Calculated properties

TaIrSi (Pnma), (001) facet, t_film = 10.9 Å by LDA → theoretical bandgap energy 0.00 eV